Simulation summary

Crystal; Space group; Theory; Electronic density of states at the Fermi level N(EF) [per eV per atom]
Ba-Ag-In compound BaAg5In7; #44; r²SCAN; 0.30
YIrGa5; P4/mmm; r²SCAN; 0.26
Ni-Rh compound NiRh3; #123; r²SCAN; 1.21
strontium gold silicide (SrAu3Si2); #12; r²SCAN; 0.37
SrNiPt; P63/mmc; r²SCAN; 0.32
La2Au3Al4Si; P-4m2; r²SCAN; 0.35
La-Rh-Pt compound LaRh3Pt2; #191; r²SCAN; 0.74
Hf4W2Al3C3; C2/c; r²SCAN; 0.29
titanium vanadium boride (TiV2B2); #127; r²SCAN; 0.65
Y-Rh-Sn compound Y6RhSn2; #189; r²SCAN; 0.73
Ta-Nb-Au compound TaNb12Au3; #47; r²SCAN; 1.06
La-Pd-Au compound La8Pd5Au; #82; r²SCAN; 1.03
La2Ir4Ge3P; #115; r²SCAN; 0.36
Y-Au-Zn compound YAu4Zn3; #166; r²SCAN; 0.37
Mg-Pd-Cu compound Mg2Pd6Cu; #136; r²SCAN; 0.21
Y3MgPd2CuAl2; #38; r²SCAN; 0.63
Mg-Fe-Pt compound Mg2FePt9; #123; r²SCAN; 0.81
CaCoGa5; P4/mmm; r²SCAN; 0.36
Sc3TeSe; P21/m; r²SCAN; 0.60
strontium palladium antimonide (SrPd6Sb4); #187; r²SCAN; 0.40
Y2GeS; #141; r²SCAN; 0.14
CeTe2S; #63; r2SCAN+rVV10; 0.24
Sc-Ru-Pt-In compound ScRuPtIn; #216; r²SCAN; 0.14
scandium zirconium zinc nitride (Sc2ZrZnN); #123; r²SCAN; 0.38
La-Rh-Pt-Ga compound LaRhPt2Ga4; #166; r²SCAN; 0.32
Sc-Ru-Ga-Sn compound Sc3RuGa3Sn2; #189; r²SCAN; 0.26
Rh-Pt-Al compound Rh2PtAl; #65; r²SCAN; 0.70
Ca-Rh-Ir-Ga compound CaRh2IrGa4; #166; r²SCAN; 0.42
Y4RhTe2Se; P2/m; r2SCAN+rVV10; 0.60
Hf10AuSn7; P-31m; r²SCAN; 0.55
barium silver copper chloride (BaAgCu2Cl6); #2; r2SCAN+U+rVV10; 0.42
SrVP; P4/nmm; r2SCAN+rVV10; 0.20